{"formula": "LaAu3Ga3", "sg": "Pmmn", "xc": "DFT-r2SCAN", "interband ε2 (0.5 eV)": 74, "interband ε2 (0.75 eV)": 63, "interband ε2 (1 eV)": 47, "interband ε2 (1.25 eV)": 35, "interband ε2 (1.5 eV)": 26, "interband ε2 (2 eV)": 18}
{"formula": "monoclinic Y3Cu2Al4", "sg": "C2/m", "xc": "DFT-r2SCAN", "interband ε2 (0.5 eV)": 55, "interband ε2 (0.75 eV)": 38, "interband ε2 (1 eV)": 43, "interband ε2 (1.25 eV)": 32, "interband ε2 (1.5 eV)": 22, "interband ε2 (2 eV)": 12}
{"formula": "orthorhombic Ca2Au5Ga4", "sg": "Fmmm", "xc": "DFT-r2SCAN", "resistivity times mean free path along worst axis [×10⁻¹⁶ Ω m²]": 22.0}
{"formula": "trigonal RbSrVCl6", "sg": "P312", "xc": "r2SCAN+U+rVV10 shifted to the HSE06 gap", "refractive index at long wavelengths": 1.65, "electronic permittivity": 2.71, "refractive index at 589 nm": 1.68, "birefringence at long wavelengths": 0.019, "birefringence at 589 nm": 0.021, "Abbe number": 31}
{"formula": "Sc3NiPd2Sn3", "sg": "P-62m", "xc": "DFT-r2SCAN", "remark": "metallic, and in good metals electrons carry most of the heat", "bulk over shear modulus": 1.97, "longitudinal sound speed [km/s]": 5.06, "transverse sound speed [km/s]": 2.78, "mean sound speed [km/s]": 3.10, "Debye temperature [K]": 348, "minimum lattice thermal conductivity [W/(m K)]": 0.84}
{"formula": "V4Fe5Al", "sg": "P4/mmm", "xc": "DFT-r2SCAN", "electrons per atom (filled shells, V 3d)": 3.9, "band centre from the Fermi level (filled shells, V 3d) [eV]": -2.48, "electrons per atom (filled shells, Fe 3d)": 6.8, "band centre from the Fermi level (filled shells, Fe 3d) [eV]": -2.66, "electrons per atom (filled shells, Al 3p)": 2.5, "band centre from the Fermi level (filled shells, Al 3p) [eV]": -3.95}
{"formula": "orthorhombic Na2AgAsO4", "sg": "Pmn21", "xc": "DFT-r2SCAN", "distance to the next valence band [eV]": 0.00}
{"formula": "monoclinic V3O4F2", "sg": "P21", "xc": "r2SCAN+U shifted to the HSE06 gap", "calculated onset above band gap [eV]": 0.00, "onset of direct absorption at 10 per μm [eV]": 1.46, "direct absorption at 589 nm [per μm]": 22, "efficiency of an ideal solar cell 0.5 μm thick by direct absorption [%]": 32.9}
{"formula": "LaNiSn3", "sg": "Pmn21", "xc": "DFT-r2SCAN", "mean Bader charge (La) [e]": 1.41, "mean Bader charge (Ni) [e]": -0.63, "mean Bader charge (Sn) [e]": -0.26}
{"formula": "Cr2Pd6Cu", "sg": "Fmmm", "xc": "DFT-r2SCAN", "quadrupole coupling size (Cu) [MHz]": 7.67, "highest NQR line (Cu) [MHz]": 4.14}
{"formula": "orthorhombic YMg5Pt2", "sg": "Immm", "xc": "DFT-r2SCAN", "resistivity times mean free path along worst axis [×10⁻¹⁶ Ω m²]": 17.0}
{"formula": "orthorhombic RbTlCu2Se2", "sg": "Cmcm", "xc": "r2SCAN+rVV10", "calculated least direct gap with spin-orbit coupling [eV]": 1.05}